First-principles data

| formula | space group | theory | result |
|---|---|---|---|
| Ba2HOI | No. 67 | r2SCAN+rVV10 | largest Brillouin figure n⁷p²/ρv 434.9 10⁻⁹ m² s/kg; change of the mean refractive index with pressure 29.39 10⁻³ per GPa; largest stress-optic coefficient 13.08 per TPa; largest acousto-optic figure of merit for longitudinal sound 34.9 10⁻¹⁵ s³/kg |
| Cd3PI3 | Pm | r2SCAN+rVV10 | largest Brillouin figure n⁷p²/ρv 1070.9 10⁻⁹ m² s/kg; change of the mean refractive index with pressure 30.25 10⁻³ per GPa; largest stress-optic coefficient 49.9 per TPa; largest acousto-optic figure of merit for longitudinal sound 58.41 10⁻¹⁵ s³/kg |
| Hg2CdO2(SO4) | No. 2 | r2SCAN+rVV10 | largest Brillouin figure n⁷p²/ρv 136.8 10⁻⁹ m² s/kg; change of the mean refractive index with pressure 7.23 10⁻³ per GPa; largest acousto-optic figure of merit for longitudinal sound 9.50 10⁻¹⁵ s³/kg |
| Sr4As2BrCl | P2/m | r2SCAN+rVV10 | largest Brillouin figure n⁷p²/ρv 785.2 10⁻⁹ m² s/kg; change of the mean refractive index with pressure 26.68 10⁻³ per GPa; largest stress-optic coefficient 13.14 per TPa; largest acousto-optic figure of merit for longitudinal sound 45.7 10⁻¹⁵ s³/kg |
| Tl3TaO4 | No. 44 | r2SCAN+rVV10 | largest Brillouin figure n⁷p²/ρv 899.8 10⁻⁹ m² s/kg; change of the mean refractive index with pressure 47.17 10⁻³ per GPa; largest stress-optic coefficient 54.7 per TPa; largest acousto-optic figure of merit for longitudinal sound 244.67 10⁻¹⁵ s³/kg |
| Cs3SbS3 | P213 | r2SCAN+rVV10 | largest Brillouin figure n⁷p²/ρv 506 10⁻⁹ m² s/kg; change of the mean refractive index with pressure 51.05 10⁻³ per GPa; largest stress-optic coefficient 24.56 per TPa; largest acousto-optic figure of merit for longitudinal sound 62.67 10⁻¹⁵ s³/kg |
| Na2TlSbS4 | No. 114 | r2SCAN+rVV10 | largest Brillouin figure n⁷p²/ρv 2054.5 10⁻⁹ m² s/kg; change of the mean refractive index with pressure 50.05 10⁻³ per GPa; largest stress-optic coefficient 25.9 per TPa; largest acousto-optic figure of merit for longitudinal sound 94.63 10⁻¹⁵ s³/kg |
| In2SeS2 | No. 109 | r2SCAN+rVV10 | largest Brillouin figure n⁷p²/ρv 920.4 10⁻⁹ m² s/kg; change of the mean refractive index with pressure 43.13 10⁻³ per GPa; largest stress-optic coefficient 29.09 per TPa; largest acousto-optic figure of merit for longitudinal sound 52.9 10⁻¹⁵ s³/kg |
| Na5InO4 | No. 59 | r2SCAN | largest Brillouin figure n⁷p²/ρv 12.2 10⁻⁹ m² s/kg; change of the mean refractive index with pressure -1.45 10⁻³ per GPa; largest stress-optic coefficient 5.58 per TPa; largest acousto-optic figure of merit for longitudinal sound 0.90 10⁻¹⁵ s³/kg |
| β-AgI3O8 | - | r2SCAN+rVV10 | largest Brillouin figure n⁷p²/ρv 1533.4 10⁻⁹ m² s/kg; change of the mean refractive index with pressure 46.40 10⁻³ per GPa; largest stress-optic coefficient 24.4 per TPa; largest acousto-optic figure of merit for longitudinal sound 85.26 10⁻¹⁵ s³/kg |
| LiCdInSe3 | No. 8 | r2SCAN+rVV10 | largest Brillouin figure n⁷p²/ρv 219 10⁻⁹ m² s/kg; change of the mean refractive index with pressure 6.54 10⁻³ per GPa; largest stress-optic coefficient 27.97 per TPa; largest acousto-optic figure of merit for longitudinal sound 7.83 10⁻¹⁵ s³/kg |
| AgScS2 | No. 164 | r2SCAN+rVV10 | largest Brillouin figure n⁷p²/ρv 4628 10⁻⁹ m² s/kg; change of the mean refractive index with pressure 27.05 10⁻³ per GPa; largest stress-optic coefficient 92.99 per TPa; largest acousto-optic figure of merit for longitudinal sound 67.28 10⁻¹⁵ s³/kg |